DFT results

Calculations on gaseous Mn(CF3)(CO)5⁺ (cation of: pentacarbonyl(trifluoromethyl)manganese) with ωB97M-V//ωB97X-D3(BJ) yield a lowest-energy spin multiplicity of 2.
With ωB97M-V//ωB97X-D3(BJ), we obtain for gaseous Rh(OH)Cl2 (remark: a ground state's spin is unsure) a 2S+1 (ground state) of 1.
Calculations on gaseous CoCl2(CO)3 with ωB97M-V//ωB97X-D3(BJ) yield a 2S+1 (ground state) of 2.
With ωB97M-V//ωB97X-D3(BJ), we obtain for gaseous CoCp(CO)(OH2)⁺ (cation of: aqua(carbonyl)(cyclopentadienyl)cobalt) a lowest-energy spin multiplicity of 2.
With ωB97M-V//ωB97X-D3(BJ), we obtain for gaseous MnCp(CO)2(NH3)⁺ (cation of: amminedicarbonyl(cyclopentadienyl)manganese) a lowest-energy spin multiplicity of 2.
Calculations on gaseous MoCl4(thf)2 (name: tetrachlorobis(tetrahydrofuran)molybdenum) with ωB97M-V//ωB97X-D3(BJ) yield a lowest-energy spin multiplicity of 3.
With ωB97M-V//ωB97X-D3(BJ), we obtain for gaseous Rh(CH3CH(CH3)O)F5 (remark: spin-contaminated; a ground state's spin is unsure; a species has a lower, rearranged form) a 2S+1 (ground state) of 2.